HSE06-D3(BJ)//r²SCAN+rVV10 run on a-SiO₂ (4.1 F/nm²), etch step (*O)2SiF2 + HF(g) + NH3(g) → (*O)SiF3 + *OH + NH3(g) (HF breaking the Si-O back bond, with NH3 as the proton's relay; once the site has reacted with 1 HF), Si site, starting coordination 2 F (1.56, 1.57 Å) + 2 O (1.60, 1.60 Å), rupture of the 1.60 Å bond, lateral cell area 1.45 nm² (remark: not checked against measurements; one patch of a glass that a learned potential made; one site of one small amorphous model; the surface is metastable, as it has a lower form) finished: pre-reaction coadsorption energy of the two molecules (negative values indicate binding) = -1.11 eV, reaction energy from separated reactants to separated products = -0.60 eV, reaction energy ΔE_r (free reactants to adsorbed products, desorption excluded) = -1.21 eV, E_des of the gaseous product = 0.61 eV